CF2O/Ru(0001) was studied in detailed balance with unit sticking on rev-vdW-DF2 (remark: this method missed its lab check on binding energies; some starts fell apart, so it may be short-lived), where its log10 of the rate constant for desorption in s⁻¹ at 200 °C equals 8.1, its log10 of the rate constant for desorption in s⁻¹ at 300 °C equals 9.6 and its log10 of the rate constant for desorption in s⁻¹ at 400 °C equals 10.7.